First-principles data

compound  space group  system  functional  remark  result
FePtNi  P3m1  -  PBEsol  -  density of states within about 0.2 eV of the Fermi level 0.856 states/eV per atom; mean Fermi velocity 4.037 10⁵ m/s; spin polarisation near the Fermi level -57.07 %; largest spin moment on one atom 2.754 μB
Cu  -  (110) facet, 7.6 Å thick film  PBEsol  doubtful  density of states within about 0.2 eV of the Fermi level 0.390 states/eV per atom
AlCu  P-6m2  (11-20) facet, 13.8 Å thick film  PBEsol  -  density of states within about 0.2 eV of the Fermi level 0.252 states/eV per atom
ZrCrCN  P3m1  -  LDA  -  density of states within about 0.2 eV of the Fermi level 0.934 states/eV per atom; mean Fermi velocity 2.107 10⁵ m/s; largest spin moment on one atom 0.000 μB
Ag  -  -  r²SCAN  -  density of states within about 0.2 eV of the Fermi level 0.258 states/eV per atom; mean Fermi velocity 14.70 10⁵ m/s
TaWO4  Cmmm  (010) facet, 10.7 Å thick film  PBEsol  doubtful  density of states within about 0.2 eV of the Fermi level 0.435 states/eV per atom
TiIrO4  Cmmm  (100) facet, 12.8 Å thick film  PBEsol  -  density of states within about 0.2 eV of the Fermi level 0.470 states/eV per atom
Hf3C2N  Immm  (001) facet, 14.5 Å thick film  PBEsol  -  density of states within about 0.2 eV of the Fermi level 0.354 states/eV per atom
MgIn3  I4/mmm  -  PBE+D3(BJ)  -  density of states within about 0.2 eV of the Fermi level 0.432 states/eV per atom; mean Fermi velocity 12.46 10⁵ m/s
ScAg2  -  (001)-oriented film, ~14 Å thick, outermost Ag replaced by Cu  LDA  -  density of states within about 0.2 eV of the Fermi level 0.777 states/eV per atom
Zr2Ti2NbN5  C2/m  (100) facet, 13.6 Å thick film  PBE  -  density of states within about 0.2 eV of the Fermi level 0.480 states/eV per atom
SnSTe  P3m1  two-dimensional crystal, number of layers: 2  r2SCAN+rVV10  -  density of states within about 0.2 eV of the Fermi level 0.259 states/eV per atom
WMoN2  Imm2  (100) facet, 8.6 Å thick film  PBEsol  -  density of states within about 0.2 eV of the Fermi level 0.593 states/eV per atom
NbMo2  P-3m1  (10-10) facet, 15.5 Å thick film  r²SCAN  -  density of states within about 0.2 eV of the Fermi level 0.672 states/eV per atom
Ni2CuSn  Ama2  -  PBE  -  density of states within about 0.2 eV of the Fermi level 0.591 states/eV per atom
PdPt  -  (101)-oriented film, film thickness ~11 Å, {111}-oriented with respect to the parent cubic axes  RPBE  -  density of states within about 0.2 eV of the Fermi level 1.963 states/eV per atom
rutile-type WO2  -  -  r2SCAN+rVV10  -  density of states within about 0.2 eV of the Fermi level 0.231 states/eV per atom
ε-AuSn2  -  (100) facet, 3.5 Å thick film  r²SCAN  -  density of states within about 0.2 eV of the Fermi level 0.414 states/eV per atom
Li2AgSn  F-43m  -  PBE  -  density of states within about 0.2 eV of the Fermi level 0.274 states/eV per atom; mean Fermi velocity 9.865 10⁵ m/s
B2 HfCo  -  -  PBEsol  doubtful  density of states within about 0.2 eV of the Fermi level 0.961 states/eV per atom; spin polarisation near the Fermi level -7.88 %; largest spin moment on one atom 0.781 μB
TaNbN2  Imm2  (100) facet, 8.8 Å thick film  WC  -  density of states within about 0.2 eV of the Fermi level 0.528 states/eV per atom
Sb  -  (0001)-oriented film, ~7 Å thick, outermost Sb replaced by Sn  PBEsol  -  density of states within about 0.2 eV of the Fermi level 0.747 states/eV per atom
Hf2Mo2CN  Cmmm  -  PBEsol  -  density of states within about 0.2 eV of the Fermi level 0.594 states/eV per atom
MnCo2  P-3m1  (0001) surface, 17.6 Å film  WC  doubtful  density of states within about 0.2 eV of the Fermi level 1.570 states/eV per atom